Calculated properties

## 4-atom rhodium nucleus on the clean NiAl(110) surface, lowest heaped or upright form
r²SCAN+rVV10 results
minimum Rh-Rh interatomic distance in the cluster: 2.44 Å
shortest distance to a surface Al atom: 2.38 Å
qB(cluster): -2.31 e
Hirshfeld-partitioned net spin moment on the supported cluster: 1.5 μ_B
metal–support adhesion energy of the whole cluster, with the free cluster held in its adsorbed shape (positive if bound): 8.98 eV

## 5-atom rhodium nucleus on the clean RuAl(110) surface, lowest heaped or upright form
DFT-PBEsol results
minimum Rh-Rh interatomic distance in the cluster: 2.56 Å
shortest distance to a surface Al atom: 2.40 Å
qB(cluster): -1.63 e
Hirshfeld-partitioned net spin moment on the supported cluster: 0.0 μ_B
metal–support adhesion energy of the whole cluster, with the free cluster held in its adsorbed shape (positive if bound): 12.79 eV

## Rh_6 on Si(111) terminated with 1 ML CH3, counted as one CH3 per top Si atom, lowest heaped or upright form
r²SCAN+rVV10 results
remark: may include a change of the surface itself
minimum Rh-Rh interatomic distance in the cluster: 2.40 Å
shortest distance to a surface H atom: 1.92 Å
Hirshfeld-partitioned net spin moment on the supported cluster: 5.9 μ_B
metal–support adhesion energy of the whole cluster, with the free cluster held in its adsorbed shape (positive if bound): 2.94 eV

## 5-atom Rh cluster on α-cristobalite SiO2(101) with 4.9 F per 100 Å², lowest heaped or upright form
r²SCAN+rVV10 results
minimum Rh-Rh interatomic distance in the cluster: 2.36 Å
shortest distance to a surface F atom: 2.22 Å
qB(cluster): 0.28 e
Hirshfeld-partitioned net spin moment on the supported cluster: 1.1 μ_B
metal–support adhesion energy of the whole cluster, with the free cluster held in its adsorbed shape (positive if bound): 2.24 eV